PBEsol predicts that ordered Mg0.5Zn0.5Ni2O4 (I-4, No. 82) (remark: doubtful: the cell and its end members may not have kept one structure) has a mixing enthalpy with respect to I41/a MgNi2O4 and I41/a ZnNi2O4 of -0.809 meV atom⁻¹.